| formula | symmetry | system | theory | calculated electronic band gap [eV] |
|---|---|---|---|---|
| In3AlP2As2 | Cm | - | HSE06@PBE | 1.28 |
| CsSrBr3 | Pnma | (001) biaxial strain, ε = +3% | r2SCAN+D3(BJ) | 5.04 |
| HfTi3O8 | Cm | - | HSE06 | 3.84 |
| ZrTi2NbSi8 | Pmm2 | - | LDA | 0.00 |